First-principles data

crystal, space group, system, theory, remark, result
chalcopyrite LiGaSe2, -, -, LDA, -, direction-averaged hole mass m_h (harmonic mean) 0.414 m_0; Hill-averaged shear modulus G_H 17.67 GPa; VRH Young's modulus 46.61 GPa; elastic stiffness constant C11 58.27 GPa; elastic stiffness constant C12 29.65 GPa
Heusler HfRh2Al, -, -, optB88-vdW, without LO-TO splitting, highest-frequency Γ mode without LO–TO splitting 266 cm^-1
ordered Cd0.75Mg0.25Se, R3m, -, PBEsol, -, theoretical energy gap 0.81 eV
Co4Mn3NiB4, Amm2, -, r2SCAN, doubtful, mass density 7.729 g/cm^3; average nearest-neighbor distance 2.109 Å; unit-cell parameter a 4.198 Å; b lattice parameter 7.252 Å; lattice parameter c 7.093 Å; avg. distance from Ni to its 15 NNs 2.494 Å
TiMnPb, P63/mmc, -, PBEsol, doubtful, formation energy from the elements 0.12 eV atom⁻¹
GeSc2Se4, R3m, -, rVV10, doubtful: the gap is so narrow that the bands may be crossed or inverted, theoretical energy gap 0.03 eV
ordered Hg0.4Cd0.6S, R3m, in the unit cell of Hg2Zn3S5, PBEsol, without LO-TO splitting, highest-frequency Γ mode without LO–TO splitting 365 cm^-1
Ni2B, I4/mcm, "under uniaxial strain of +2.4% in the [001] direction, other dimensions fixed", WC, -, average DOS within approximately ±0.2 eV of the Fermi level 0.600 states/eV per atom